Simulation summary

At the r²SCAN+rVV10 level, Rb$_3$USb$_3$Se$_8$ in R$\bar{3}$m, rhombohedral shows a calculated least direct gap of 0.79 eV and a calculated band gap with spin-orbit coupling of 0.60 eV.